1. B1 Mg1 N2 Na1 (I-4m2), uniaxial strain ε = -1.5% along [001]: ωB97X theoretical electronic band gap 7.3 eV